First-principles data

crystal; symmetry; system; theory; remark; result
trigonal Pt2Ni3Pb4; P3m1; -1.5% isotropic strain within the (0001) plane; GGA-PBEsol; -; "density of states within about 0.2 eV of the Fermi level 0.523 states/eV per atom; energy relative to the unstrained cell 5.776 meV/atom; mean in-plane stress, positive in tension -3.368 GPa"
tetragonal Ir8Ni; I4/mmm; -1% isotropic strain within the (110) plane; r²SCAN; -; "density of states within about 0.2 eV of the Fermi level 1.055 states/eV per atom; energy relative to the unstrained cell 5.388 meV/atom; mean in-plane stress, positive in tension -6.281 GPa"
orthorhombic Ni6AgAl2; Fmmm; lattice parameters set to Pd6AgAl2 values; GGA-PBEsol; -; density of states within about 0.2 eV of the Fermi level 1.190 states/eV per atom
cubic Ga4AsBi3; P-43m; -; LDA; -; density of states within about 0.2 eV of the Fermi level 0.072 states/eV per atom
orthorhombic Ti2NbHfSi4; Pmmm; lattice parameters set to Ti2NbVSi4 values; vdW-DF2; -; density of states within about 0.2 eV of the Fermi level 0.579 states/eV per atom
MgCuPI; Pmm2; -; LDA; -; "density of states within about 0.2 eV of the Fermi level 0.503 states/eV per atom; mean Fermi velocity 3.243 10⁵ m/s"
tetragonal ZrIr8; I4/mmm; -; PBEsol+SOC; -; density of states within about 0.2 eV of the Fermi level 1.090 states/eV per atom
Zr3S3Se2Te; Cm; -3% biaxial strain in the (001) plane; rev-vdW-DF2; -; "density of states within about 0.2 eV of the Fermi level 0.188 states/eV per atom; energy relative to the unstrained cell 16.73 meV/atom; mean in-plane stress, positive in tension -3.607 GPa"
monoclinic Hg2Sn2AsSb3; C2; -; GGA-PBEsol; -; density of states within about 0.2 eV of the Fermi level 0.071 states/eV per atom
trigonal Al4Pb; P-3m1; -; r2SCAN-L; -; density of states within about 0.2 eV of the Fermi level 0.468 states/eV per atom
tetragonal VTaSi; I4/mmm; -; LDA; -; density of states within about 0.2 eV of the Fermi level 0.896 states/eV per atom
hexagonal HfCuPb; P63/mmc; lattice parameters set to HfCuSn values; rVV10; -; density of states within about 0.2 eV of the Fermi level 0.344 states/eV per atom
orthorhombic Rh3NiAl6; Amm2; P = 12 GPa; rev-vdW-DF2; -; density of states within about 0.2 eV of the Fermi level 0.424 states/eV per atom
tetragonal Ni3Li; I4/mmm; -; vdW-DF; -; "density of states within about 0.2 eV of the Fermi level 1.045 states/eV per atom; spin polarisation near the Fermi level -39.37 %; largest spin moment on one atom 0.443 μB"
tetragonal TaRh; P4/nmm; -; optB88-vdW; -; "density of states within about 0.2 eV of the Fermi level 0.886 states/eV per atom; mean Fermi velocity 3.841 10⁵ m/s"
tetragonal MnNi3Pt; I4mm; -; HSEsol; not the ground state; "density of states within about 0.2 eV of the Fermi level 0.219 states/eV per atom; spin polarisation near the Fermi level -4.92 %; largest spin moment on one atom 3.896 μB"
ScGaAl2P4; C2/m; -; r²SCAN; -; density of states within about 0.2 eV of the Fermi level 0.252 states/eV per atom
tetragonal Ca5Au4Mg; P4/mmm; [001] axis strained uniaxially by +1.2%; r²SCAN; -; "density of states within about 0.2 eV of the Fermi level 0.662 states/eV per atom; energy relative to the unstrained cell 0.420 meV/atom; uniaxial stress, positive in tension 0.383 GPa"
C15b MgLaNi4; -; -3% isotropic strain within the (001) plane; LDA; -; density of states within about 0.2 eV of the Fermi level 0.962 states/eV per atom
orthorhombic Sr2Fe4GeP3; Amm2; applied [100]–[010] shear of +0.75%; GGA-PBEsol; -; "density of states within about 0.2 eV of the Fermi level 0.535 states/eV per atom; energy relative to the unstrained cell 0.226 meV/atom; shear stress 0.620 GPa"
rhombohedral Au3AgPb4; R3m; -; GGA-PBEsol; -; density of states within about 0.2 eV of the Fermi level 0.410 states/eV per atom
tetragonal Ir8Ge; I4/mmm; -; r²SCAN; -; density of states within about 0.2 eV of the Fermi level 1.173 states/eV per atom
orthorhombic AgAu; Pmma; -; r2SCAN-L; -; "density of states within about 0.2 eV of the Fermi level 0.303 states/eV per atom; mean Fermi velocity 11.10 10⁵ m/s"
monoclinic La3Li2Ga2; C2/m; lattice parameters set to La3Cu2Ga2 values; HSE06; -; density of states within about 0.2 eV of the Fermi level 0.708 states/eV per atom